[HSE06 hybrid DFT] Tl₃TeBr (C2/m, No. 12): calculated minimum direct band gap = 1.307 eV
[WC] ZnNa₂GeS₃Te (Cm, No. 8): calculated minimum direct band gap = 0.882 eV
[HSE06 hybrid DFT] HgCdTe2 (Pmc21): calculated minimum direct band gap = 0.721 eV
[PBE0+SOC] ZnCd₃Te₄ (R3m, No. 160): calculated minimum direct band gap = 1.843 eV
[HSE06 hybrid DFT] ScAlN2 (P4/nmm): calculated minimum direct band gap = 1.281 eV
[HSE06 hybrid DFT] ZnMg₃O₄ (P6̄m2, No. 187), pressure: 1.5 GPa: calculated minimum direct band gap = 4.583 eV
[optB88-vdW] CaMgSe₂ (R3m, No. 160): calculated minimum direct band gap = 2.572 eV
[r2SCAN+D3(BJ)-ATM] SnMg₂GeN₄ (Pmn2₁, No. 31): calculated minimum direct band gap = 1.944 eV
[TASK] AlCdAgSe₃ (Cm, No. 8): calculated minimum direct band gap = 1.790 eV
[RS-DDH] KCsSe (P4₂/mmc, No. 131), lattice parameters set to CsKS values: calculated minimum direct band gap = 3.615 eV
[HSE12s] TiCaLa₂O₆ (R3̄, No. 148): calculated minimum direct band gap = 5.423 eV
[PBEsol+D3(BJ)] indium disilicate (C2/m, No. 12): calculated minimum direct band gap = 2.929 eV
[HSE06 hybrid DFT] Cs2H2S (I4/mmm), on the lattice of Rb2H2S: calculated minimum direct band gap = 3.923 eV
[DFT-LDA] GaB₂NP₂ (P3m1, No. 156): calculated minimum direct band gap = 1.061 eV
[HSE06 hybrid DFT] AuCuTlRbI₄ (C2, No. 5), uniaxial strain ∥ [100]: -0.5% (remark: doubtful: the k-points may have missed a band edge, or a crossing of bands): calculated minimum direct band gap = 3.816 eV
[HSE06 hybrid DFT] Cd₃Mg₃Se₂Te₄ (P3m1, No. 156), (0001) in-plane biaxial strain of +1%: calculated minimum direct band gap = 1.775 eV